DFT-r2SCAN run on Sc₂NiGa in Fm3̄m finished: calculated density = 5.26 g/cm3, energy above the convex hull of competing phases = 52 meV per atom, E_coh per atom = 4.44 eV/atom, electronic density of states at the Fermi level N(E_F) = 0.57 per eV per atom
DFT-PBEsol run on BaPd3Tl2 in P6mm finished: electron–phonon coupling constant times mean square phonon energy = 22 meV², logarithmically averaged phonon energy ħω_log = 7.6 meV
DFT-r2SCAN run on Bi2CdSe3Br2 in C2/m finished: calculated density = 5.98 g/cm3, energy above the convex hull of competing phases = 59 meV per atom, E_coh per atom = 2.60 eV/atom
PBE0 run on Li₂AgFeF₆ in R3 finished: PBE0 band gap = 4.43 eV